compound & symmetry & method & computed band-gap energy [eV] \\
\hline
ordered Cd$_{0.75}$Hg$_{0.25}$Se$_{0.25}$S$_{0.5}$Te$_{0.25}$ & No. 8 & DFT-LDA & 0.2 \\